First-principles data

Within r2SCAN+rVV10, a surface Si atom (bonded to 3 Co and Si, and to F of the adsorbate; level with the adsorbate-free surface's top heavy atom) beside reacted MoF6 (split into F4Mo (on Co and Si) and 2 × F (on Si)) on bare CoSi2(111), ending in a Si-Co-Si trilayer (coverage 0.91 per nm²) (remark: other products may be lower) is found to have a Si-Co bond length (min) of 2.21 Å, a longest Si–Co bond of 2.30 Å, a r(Si-Si) of 2.60 Å and a r(Si_surf–F_ads) of 1.71 Å.